DFT results

Ba3TaN3Cl2 (P63cm) by r2SCAN shifted to the HSE06 gap => n(E ⊥ c) at 589 nm 2.24, real part of the refractive index for E ∥ c at 589 nm 2.17
K4P2S6·4H2O (P21/c) by r2SCAN shifted to the HSE06 gap => refractive index at 589 nm for light polarized nearly perpendicular to the ab plane 1.87, refractive index along the b axis at 589 nm 1.94, principal refractive index at 589 nm (7° from a) 1.95
CsTlInCl3 (C2/m) by r2SCAN+rVV10 shifted to the HSE06 gap => refractive index along the b axis at 589 nm 2.16, n(589 nm, E ⊥ ab) 2.25, refractive index along the a axis at 589 nm 2.32
RaCeAs2 (R-3m) by r2SCAN+rVV10 shifted to the HSE06 gap => n(E ⊥ c) at 589 nm 3.05, real part of the refractive index for E ∥ c at 589 nm 3.26
Li6HfZr2N6 (P-31m) by r2SCAN shifted to the HSE06 gap => n(E ⊥ c) at 589 nm 2.77, real part of the refractive index for E ∥ c at 589 nm 2.44
Cs2Ce2US6 (C2/m) by r2SCAN+rVV10 shifted to the HSE06 gap => n(589 nm, E ⊥ ab) 1.94, principal refractive index at 589 nm (25° from a) 2.12, 589 nm refractive index along an indicatrix axis inclined at 25° to b 2.17
Ba6Bi2PN (P21/c) by r2SCAN+rVV10 shifted to the HSE06 gap => n(589 nm, E ⊥ ab) 3.79, refractive index along the a axis at 589 nm 3.87, refractive index along the b axis at 589 nm 4.00
KGdS2 (R-3m) by r2SCAN+rVV10 shifted to the HSE06 gap => n(E ⊥ c) at 589 nm 2.34, real part of the refractive index for E ∥ c at 589 nm 2.19